Simulation summary

Calculations on a free-standing 2D crystal of GeSe2Sn (P21/c, No. 14) (1L nanosheet) with r²SCAN+rVV10 yield an average nearest-neighbor distance of 2.580 Å, an out-of-plane distance between the outermost atoms of 2.960 Å, a lattice constant a of 4.568 Å and a unit cell dimension b of 7.939 Å.

Calculations on Zr replacing Hf in Hf2Pt9Zn (P4/mmm, No. 123) (substituted fraction x = 1/8) with PET-MAD-S 1.6 (machine-learned potential) yield a substitution energy of 0.18 eV.

With LDA, we obtain for the (11-20) surface of ZrCuSn (P-6m2) (8.8 Å film) (remark: doubtful: it includes the strain energy of another functional's geometry) a surface energy σ of 1.71 J m⁻².

Calculations on the (100) surface of Pd6CuZn2 (Fmmm) (6.0 Å film) with vdW-DF-cx yield an E_vac − EF of 4.92 eV.

Calculations on a sheet of InAlS3 (Cmc21) (3 layers) with r²SCAN+D3(BJ) yield a calculated electronic band gap of 2.62 eV.

With HSE06, we obtain for the MoTi (0 1 0) surface (Pmmn, No. 59) (t_film = 8.9 Å) (remark: doubtful: it includes the strain energy of another functional's geometry) a surface energy σ of 2.49 J m⁻².

With WC, we obtain for the AlBaInPd2 (1 0 0) surface (P4/nmm, No. 129) (t_film = 9.1 Å) a density of electronic states g(E) within roughly 0.2 eV on either side of the Fermi level of 0.603 states/eV per atom.

Calculations on CuMoRh2 (I4/mmm, No. 139) with r2SCAN yield a lattice constant a of 3.871 Å, a unit-cell edge length c of 7.291 Å, a crystal density of 11.11 g cm⁻³, an average nearest-neighbor distance of 2.659 Å and a minimum nearest-neighbour distance of 2.659 Å.

With r2SCAN, we obtain for a neutral missing N atom (site 3 of 4) in GaIn6N8Sc (C2/m, No. 12) (32 atoms per supercell) an average displacement of first-nearest-neighbor atoms away from the defect site of 0.017 Å and a maximum host-atom displacement Δr_max of 0.118 Å.

Calculations on a neutral Sb antisite on the Os site in filled skutterudite BaOs4Sb12 (supercell size: 34 atoms, reference: pure elements) with BEEF-vdW (remark: doubtful: it includes the strain energy of another functional's geometry) yield a formation energy of 1.33 eV.

Calculations on BrHNa2O (P21/m, No. 11) with LDA yield a calculated maximum bandgap in the neighbourhood of the Fermi energy of 3.267 eV and a calculated E_LUMO − E_HOMO of 3.267 eV.

Calculations on the Na2Se3Zr (0 1 0) surface (C2/m, No. 12) (t_film = 17.9 Å) with HSE06 yield an E_vac − E_VBM of 6.24 eV.